First-principles data

Stillinger-Weber (force field) predicts that Cd₄HgS₄Te (010) (space group Cm) (8.4 Å thin film) has a surface energy γ of 0.8 J/m^2.
DFT (r2SCAN) predicts that the (110) surface of WPt2Ni2 (space group C2/m) (9.5 Å film) has a surface energy γ of 2.7 J/m^2.
r2SCAN+D3(BJ)-ATM predicts that Ti₂GeO₆ (001) (space group P4₂/mnm) (13.2 Å thin film) has a surface energy γ of 2.2 J/m^2.
SevenNet-l3i5 (machine-learned potential) gives the (110) surface of fergusonite LaNbO4 (space group C2/c) (4.9 Å film) (remark: doubtful) a surface energy γ of 0.7 J/m^2.
hybrid DFT (HSE06) gives La₃As₂S (10-10) (space group P-3m1) (11.1 Å thin film) (remark: doubtful: it includes the strain energy of another functional's geometry) a surface energy γ of 1.6 J/m^2.
BLYP gives HfTiNbN₃ (11-20) (space group P3m1) (9.3 Å thin film) (remark: doubtful: it includes the strain energy of another functional's geometry) a surface energy γ of 2.0 J/m^2.
hybrid DFT (HSE06) predicts that the (110) surface of Sc3Rh2Ag (space group P4/mmm) (6.8 Å film) (remark: doubtful: it includes the strain energy of another functional's geometry) has a surface energy γ of 1.4 J/m^2.
hybrid DFT (HSE06) gives InAlS₂ (010) (space group Ima2) (9.0 Å thin film) a surface energy γ of 0.2 J/m^2.